Calculated properties

GGA-PBEsol predicts that InGaAl4P6 in P3m1 (remark: without LO-TO splitting) has a highest zone-center phonon frequency of 468 cm-1.
r2SCAN meta-GGA gives Ag2CdZn3AlGaS8 in P1 (remark: without LO-TO splitting) a highest zone-center phonon frequency of 442 cm-1.
GGA-PBEsol predicts that ordered Cu$_{2}$Si$_{0.5}$Ge$_{0.5}$Se$_{3}$ in No. 8 (remark: without LO-TO splitting) has a highest zone-center phonon frequency of 402 cm-1.
DFT-LDA gives CdPbF6 in R-3 (+3% biaxial strain in the (0001) plane, other dimensions held) (remark: without LO-TO splitting) a highest zone-center phonon frequency of 507 cm-1.
GGA-PBEsol predicts that yttrium gallium nitride (YGa$_{3}$N$_{4}$) in No. 25 (remark: without LO-TO splitting) has a highest zone-center phonon frequency of 677 cm-1.
optPBE-vdW predicts that LaNi$_{2}$Ga$_{2}$ intermetallic in No. 139 (remark: without LO-TO splitting) has a highest zone-center phonon frequency of 232 cm-1.
r2SCAN meta-GGA predicts that Zr$_{3}$W$_{2}$ intermetallic in No. 139 (remark: without LO-TO splitting) has a highest zone-center phonon frequency of 215 cm-1.
GGA-PBEsol predicts that Ti2In2N in R-3m (remark: without LO-TO splitting) has a highest zone-center phonon frequency of 591 cm-1.
r2SCAN meta-GGA predicts that Ca3SbIBr2 in P4/mmm (remark: without LO-TO splitting) has a highest zone-center phonon frequency of 231 cm-1.
GGA-PBEsol gives Ba2PdCu in R3m (remark: without LO-TO splitting) a highest zone-center phonon frequency of 170 cm-1.
GGA-PBEsol gives MgTaRu$_{2}$ intermetallic in No. 225 (remark: without LO-TO splitting) a highest zone-center phonon frequency of 336 cm-1.
HSE06 hybrid DFT predicts that potassium copper aluminum selenide (KCuAl$_{2}$Se$_{4}$) in No. 82 (remark: without LO-TO splitting) has a highest zone-center phonon frequency of 369 cm-1.
HSE06 hybrid DFT gives palladium platinum silver sulfide (Pd$_{3}$PtAg$_{2}$S$_{6}$) in No. 164 (at 16 GPa) (remark: without LO-TO splitting) a highest zone-center phonon frequency of 405 cm-1.
r2SCAN meta-GGA predicts that In$_{2}$Ga$_{3}$NAs$_{4}$ in No. 160 (+2% biaxial strain in the (0001) plane) (remark: without LO-TO splitting) has a highest zone-center phonon frequency of 581 cm-1.
rev-vdW-DF2 gives IrTeBr in P3m1 (on the lattice of IrTeCl) (remark: without LO-TO splitting) a highest zone-center phonon frequency of 226 cm-1.
HSE12s predicts that Ge$_{3}$C in No. 164 (remark: without LO-TO splitting) has a highest zone-center phonon frequency of 675 cm-1.
optPBE-vdW predicts that Hf$_{2}$Ir intermetallic in No. 139 (remark: without LO-TO splitting) has a highest zone-center phonon frequency of 173 cm-1.
PET-OMat-S (machine-learned potential) gives Ca2Ni3P4 in P-4m2 (remark: without LO-TO splitting) a highest zone-center phonon frequency of 379 cm-1.
MACE-MPA-0 (machine-learned potential) gives TiGaB in P-6m2 (-0.5% biaxial strain in the (0001) plane) (remark: without LO-TO splitting) a highest zone-center phonon frequency of 645 cm-1.
r2SCAN meta-GGA predicts that Fr2AgGaF6 in Fm-3m (+1.5% biaxial strain in the (111) plane, other dimensions held) (remark: without LO-TO splitting) has a highest zone-center phonon frequency of 489 cm-1.
r2SCAN meta-GGA gives Ga$_{4}$N$_{2}$PAs in No. 6 (remark: without LO-TO splitting) a highest zone-center phonon frequency of 582 cm-1.
GGA-PBEsol gives Ca$_{3}$GeO in No. 74 (+2.25% biaxial strain in the (001) plane) (remark: without LO-TO splitting) a highest zone-center phonon frequency of 368 cm-1.
GGA-PBEsol gives indium gallium aluminum nitride (InGaAlN$_{3}$) in No. 156 (-3% biaxial strain in the (11-20) plane) (remark: without LO-TO splitting) a highest zone-center phonon frequency of 785 cm-1.
HSEsol gives ω-Nb in P6/mmm (+1.5% uniaxial strain along [1-100]) (remark: without LO-TO splitting) a highest zone-center phonon frequency of 206 cm-1.
rVV10 gives zirconium titanium selenide (ZrTi$_{2}$Se$_{6}$) in No. 164 (-3.6% uniaxial strain along [1-100]) (remark: without LO-TO splitting) a highest zone-center phonon frequency of 285 cm-1.
r2SCAN meta-GGA predicts that Hg4SSeTe2 in I-42m (-1.2% uniaxial strain along [110]) (remark: without LO-TO splitting) has a highest zone-center phonon frequency of 231 cm-1.
GGA-PBEsol predicts that ordered Ga$_{0.25}$Al$_{0.75}$As$_{0.25}$Sb$_{0.75}$ in No. 156 (remark: without LO-TO splitting) has a highest zone-center phonon frequency of 349 cm-1.
PET-OMat-S (machine-learned potential) gives manganese iridium boride (Mn$_{2}$IrB$_{2}$) in No. 65 (remark: without LO-TO splitting) a highest zone-center phonon frequency of 776 cm-1.
r2SCAN meta-GGA predicts that TaMo$_{7}$ intermetallic in No. 123 (remark: without LO-TO splitting) has a highest zone-center phonon frequency of 264 cm-1.
SevenNet-0 (machine-learned potential) gives Ru3Zn in Pmmm (remark: without LO-TO splitting) a highest zone-center phonon frequency of 257 cm-1.
r2SCAN meta-GGA gives aluminum tetraoxycarbide in No. 36 (+0.75% uniaxial strain along [001]) (remark: without LO-TO splitting) a highest zone-center phonon frequency of 917 cm-1.
GGA-PBEsol gives LaScPt$_{2}$Zn intermetallic in No. 119 (-3% biaxial strain in the (001) plane) (remark: without LO-TO splitting) a highest zone-center phonon frequency of 260 cm-1.